DFT results

## interstitial Cl in amorphous In-Ga-Zn oxide (In:Ga:Zn = 4:1:1), mean over sites
DD-PBE0 results
remark: a learned potential made the glass; not checked against measurements; a lower hop is often missed; one hop doesn't show how mobile it is
minimum hopping barrier Eb of Cl in charge state -1: 1.65 eV

## fluorine substituting for oxygen in amorphous indium gallium zinc oxide (In:Ga:Zn = 10:1:1), averaged over sites
HSE06 (relaxed in HSE06) results
remark: a learned potential made the glass; not checked against measurements; a lower hop is often missed; one hop doesn't show how mobile it is; the sites that gave a value needn't be typical
minimum hopping barrier Eb of F in charge state +1: 1.73 eV

## chlorine substituting for oxygen in amorphous indium gallium zinc oxide (In:Ga:Zn = 2:2:1), averaged over sites
HISS results
remark: a learned potential made the glass; not checked against measurements; a lower hop is often missed; one hop doesn't show how mobile it is; the sites that gave a value needn't be typical
minimum hopping barrier Eb of Cl in charge state +1: 1.26 eV

## H interstitial in amorphous Al-Sn-Zn-O (Al:Sn:Zn = 1:2:4), site-averaged (3 sites) with 1 Sn + 1 Zn in the surrounding shell
HSE results
remark: a learned potential made the glass; not checked against measurements; a larger cell would probably lower r2SCAN's barrier at some sites
lowest single-hop barrier from metal-bound H to hydroxyl, charge state -1: 0.85 eV

## H interstitial in an amorphous Sn-Zn mixed oxide (Sn:Zn = 1:2 by moles of metal), averaged over sites
HISS results
remark: a learned potential made the glass; not checked against measurements; only 6 of 18 sites gave a value; in r2SCAN it would probably ionise first at some sites
lowest single-hop barrier from metal-bound H to hydroxyl, charge state -1: 1.08 eV

## F interstitial in an amorphous In-Ga mixed oxide (In:Ga = 1:2 by moles of metal), averaged over sites
r²SCAN results
remark: a learned potential made the glass; not checked against measurements; a lower hop is often missed; one hop doesn't show how mobile it is
minimum hopping barrier Eb of F in charge state -1: 1.05 eV

## chlorine substituting for oxygen in amorphous indium gallium zinc oxide (In:Ga:Zn = 1:4:1), averaged over sites
HISS results
remark: a learned potential made the glass; not checked against measurements; a lower hop is often missed; one hop doesn't show how mobile it is
minimum hopping barrier Eb of Cl in charge state +1: 1.91 eV

## interstitial F in amorphous In-Zn oxide (In:Zn = 1:1), mean over sites
HSE results
remark: a learned potential made the glass; not checked against measurements; a lower hop is often missed; one hop doesn't show how mobile it is
minimum hopping barrier Eb of F in charge state -1: 0.97 eV

## interstitial Cl in amorphous In-Zn oxide (In:Zn = 2:1), mean over sites
DD-PBE0 results
remark: a learned potential made the glass; not checked against measurements; a lower hop is often missed; one hop doesn't show how mobile it is
minimum hopping barrier Eb of Cl in charge state -1: 1.38 eV

## O interstitial in an amorphous Ga-Zn mixed oxide (Ga:Zn = 5:1 by moles of metal), averaged over sites
HSE06 (relaxed in HSE06) results
remark: a learned potential made the glass; not checked against measurements; a lower hop is often missed
lowest single-hop barrier (charge -2, the spare oxide ion moves on): 1.05 eV

## N₂_i molecule in a-In-Ga-Zn-O at an In:Ga:Zn atomic ratio of 1:3:2, averaged over sites bordering voids
r²SCAN results
remark: a learned potential made the glass; not checked against measurements; a lower hop is often missed; one hop doesn't show how mobile it is
lowest single-hop diffusion barrier for N₂ (q = 0): 1.70 eV

## a-InGaZnO₄ containing one V_O (cooling rate = 270 K/ps), 1 In, 1 Ga and 1 Zn in the first coordination shell of the O site, averaged over 4 sites
HSE results
remark: a learned potential made the glass; not checked against measurements
Em,min for one vacancy hop, q = +2: 0.65 eV